Computed values

We ran GGA-PBEsol on W substituting for Ti in ZrTi4 [C2/m] (1 in 24) and found that its substitution energy is 0.5 eV. We ran HSE on the (11-20) surface of ThCd2 [P6/mmm] (7.5 Å film) (remark: doubtful) and found that its electronic density of states near the Fermi level (within about 0.2 eV) is 0.894 states/eV per atom. When Ba1 In2 Y1 [P4/mmm] is calculated with GGA-PBEsol, the incompressibility is 41 GPa. When a neutral O-site vacancy (V_O) (site 3 of 4) in Lu2 O4 Zn1 [C2/m] (28-atom cell, from the pure elements) is calculated with HSE, the ΔEf is 4.6 eV.